Calculated properties

HF on m-HfO$_2$(-111) bearing 2.3 singly coordinated OH, 2.3 bridging OH and 2.3 molecular H$_2$O per nm², adsorbed without dissociation, 0.76/nm²; r2SCAN+rVV10 (remark: at best metastable, as a reacted form is lower in r2SCAN+rVV10); adsorption-induced deformation energy of the surface 0.18 eV; deformation energy of the adsorbate 0.15 eV; interaction energy of adsorbate and substrate frozen in their adsorbed geometries -1.14 eV; non-local dispersion part of the adsorption energy -0.08 eV; adsorption-induced change in zero-point energy 0.07 eV; highest harmonic vibrational frequency of the adsorbate 2595 cm⁻¹
PO(OMe)3 adsorbed on α-cristobalite SiO2(101) with 4.9 single silanols per nm², adsorbed without dissociation, 0.61/nm²; r2SCAN+rVV10; adsorption-induced deformation energy of the surface 0.31 eV; deformation energy of the adsorbate 0.06 eV; interaction energy of adsorbate and substrate frozen in their adsorbed geometries -1.43 eV; non-local dispersion part of the adsorption energy -0.30 eV
HCl/β-Si$_3$N$_4$(0001) (clean surface), adsorbed without dissociation, 0.67/nm²; r2SCAN+rVV10 (remark: the surface is metastable, as it has a lower form; at best metastable, as a reacted form is lower in r2SCAN+rVV10); adsorption-induced deformation energy of the surface 0.13 eV; deformation energy of the adsorbate 0.01 eV; interaction energy of adsorbate and substrate frozen in their adsorbed geometries -0.91 eV; non-local dispersion part of the adsorption energy -0.15 eV; adsorption-induced change in zero-point energy 0.07 eV; highest harmonic vibrational frequency of the adsorbate 2796 cm⁻¹
HCOOH adsorbed on Si(100)-(2×1) with one NH$_2$ and one H per dimer, all NH$_2$ on the same side of the row, adsorbed without dissociation, 0.85/nm²; r2SCAN+rVV10 (remark: at best metastable, as a reacted form is lower in r2SCAN+rVV10); adsorption-induced deformation energy of the surface 0.12 eV; deformation energy of the adsorbate 0.12 eV; interaction energy of adsorbate and substrate frozen in their adsorbed geometries -0.92 eV; non-local dispersion part of the adsorption energy -0.14 eV; adsorption-induced change in zero-point energy 0.01 eV; highest harmonic vibrational frequency of the adsorbate 2986 cm⁻¹